Calculated properties

The H(i)-C(Si) complex in beta-Si3N4 (charge 0, spin 1/2, about Cs symmetry, nucleus: N with 1 C at 1.47 Å and 2 Si at 1.77 to 1.80 Å, 1.47 Å from the atom with the most spin, mean of 2 alike) was studied in PBEsol on HSE06 geometries (remark: this charge is never the stable one; the sign means little, as η is near 1), where its e²Qq/h (¹⁴N) equals -3.30 MHz.
The N(i)-B(Ga) complex in GaN (charge +2, spin 1/2, about Cs symmetry, nucleus: N with 1 B at 1.47 Å and 3 Ga at 1.98 to 2.12 Å, 2.41 Å from the atom with the most spin) was studied in r2SCAN on HSE06 geometries, where its e²Qq/h (¹⁴N) equals -1.17 MHz and its local spin population from Voronoi analysis equals 0.026 electrons.